Computed values

- ScSbNi$_2$O$_6$ (space group R3), -1.5% (11-20) biaxial strain, out-of-plane dimension fixed: HSE06 (remark: not the ground state) net magnetization 0.40 μ_B/atom
- CrRbF$_6$ (space group R-3), (0001) plane strained biaxially by -2.4%: HSE06 net magnetization 0.12 μ_B/atom
- La2Mn2O3Te2 (space group I4/mmm), -1.6% biaxial strain in the (100) plane: r2SCAN net magnetization 0.00 μ_B/atom
- PtCo$_2$FeN (space group P4/mmm): rVV10 net magnetization 1.22 μ_B/atom
- NiFe$_2$Mn$_2$ (space group I4mm), ε_[001] = +0.5%, uniaxial: r2SCAN+rVV10 net magnetization 2.81 μ_B/atom
- ZnIrBa$_2$O$_6$ (space group Fm-3m): LDA (remark: not the ground state) net magnetization 0.17 μ_B/atom
- triiron aluminide (space group Fm-3m), (111) plane strained biaxially by +3.6%: r2SCAN+SOC net magnetization 1.91 μ_B/atom [measured: unstrained Fe3Al (Fm-3m): saturation moment per atom = 1.3 μB]
- Al$_2$Os$_2$NdB (space group P4/mmm): HSE06 net magnetization 0.58 μ_B/atom